Calculations on the (111) face of Nb6RhPd intermetallic in Pm-3, No. 200 with r²SCAN yield a vacuum work function of 3.79 eV.

With r²SCAN, we obtain for the (130) face of La3Ni3Al intermetallic in Cmcm, No. 63 (spin polarisation off) a vacuum work function of 2.91 eV.

Calculations on the (201) surface of InHf6N3 in P21/m with r²SCAN yield a vacuum work function of 4.09 eV.

With PBEsol, we obtain for the (0001) face of barium nickel silicide (BaNi3Si2) in P6_3/mmc, No. 194 (spin polarisation off) a vacuum work function of 1.85 eV.

With r²SCAN, we obtain for the (101) surface of HfZrIr in Fmmm a vacuum work function of 3.90 eV.

With r²SCAN, we obtain for the (112) surface of FePt2Cu in I4/mmm a vacuum work function of 5.05 eV.

Calculations on the MAB phase manganese aluminium boride (010) surface with r²SCAN yield a vacuum work function of 3.99 eV.

With r2SCAN+rVV10, we obtain for the (21-30) face of Li3Ag3Sn intermetallic in P6_3/m, No. 176 a vacuum work function of 3.44 eV.

Calculations on the (100) face of La3Pt4Al7 intermetallic in C2/m, No. 12 with r2SCAN+rVV10 yield a vacuum work function of 3.18 eV.

Calculations on the (011) surface of Ce2Ni2Zn in Immm with r²SCAN yield a vacuum work function of 2.27 eV.

Calculations on the A15 Nb3Au (221) surface with r2SCAN+rVV10 yield a vacuum work function of 4.04 eV.

Calculations on the (105) surface of LuNi2Si2 in I4/mmm (no spin) with r²SCAN yield a vacuum work function of 4.00 eV.

Calculations on the (111) face of Zr4AuIn3 intermetallic in P4/mmm, No. 123 with r²SCAN yield a vacuum work function of 3.81 eV.

Calculations on the (001) face of palladium gallium telluride (Pd8Ga2Te) in C2/m, No. 12 with r²SCAN yield a vacuum work function of 4.55 eV.

With PBEsol, we obtain for the (100) face of hafnium niobium nitride (Hf4NbN5) in I4/m, No. 87 a vacuum work function of 2.68 eV.

Calculations on the (112) face of zirconium palladium antimonide (ZrPdSb) in Pnma, No. 62 with r²SCAN yield a vacuum work function of 4.37 eV.